surface reaction Al(C₂H₅)₃(ads) + RuF₅(ads) → Al(C₂H₅)₃F(ads) + RuF₄(ads) on Al/Ru-terminated RuAl(110)
functional: rev-vdW-DF2
remark: further bonds break past the saddle
Ru-F bond length in the transition state (breaking bond): 2.19 Å
TS Al···F distance (bond formation): 2.81 Å
imaginary frequency of the transition state (magnitude, rigid slab): 111 cm⁻¹
net QTAIM charge on the adsorbate in the transition state: -1.93 e
ΔZPE‡ (forward): 0.01 eV